Computed values

When e + SnCl$_3$(OSiH$_3$) → Cl + SnCl$_2$(OSiH$_3$)+ + 2e (dissociative ionization, gas phase) is calculated with r2SCAN-D4//ωB97X-D3(BJ) (remark: not checked against measurements), the minimum energy thermochemically required for the reaction at 0 K is 12.03 eV.

We ran PBE0-D3(BJ)//ωB97X-D3(BJ) on the gas-phase dissociative ionization e⁻ + Ru(CO)2(PMe3) → Ru(CO)(PMe3)⁺ + CO + 2 e⁻ (remark: not checked against measurements) and found that its minimum energy thermochemically required for the reaction at 0 K is 7.81 eV.

We ran r2SCAN-D4//ωB97X-D3(BJ) on the gas-phase ion-pair formation e⁻ + BClI2 → BClI⁺ + I⁻ + e⁻ (remark: not checked against measurements) and found that its minimum energy thermochemically required for the reaction at 0 K is 7.39 eV.

When the gas-phase dissociative ionization e⁻ + Si(iPr)F2 → Si(iPr)F⁺ + F + 2 e⁻ is calculated with CCSD(T)//ωB97X-D3(BJ) (remark: not checked against measurements), the minimum energy thermochemically required for the reaction at 0 K is 13.57 eV.